Computed values

low-density amorphous InGaZnO<sub>4</sub> (5.24 g/cm³), O atom (of those within 4 Å) whose 1s level changes most at an O vacancy holding one H (charge -1; with two electrons trapped on metals) | HSE06 ΔSCF on r2SCAN geometries (remark: not checked against measurements; a learned potential made the glass; some sites may ionize in a larger cell; some sites include a lasting rearrangement of the glass; most sites are probably less stable than at charge +1) | 1-sigma scatter of the oxygen 1s core-electron binding energy shift (ΔCEBE) across 30 sites: 0.45 eV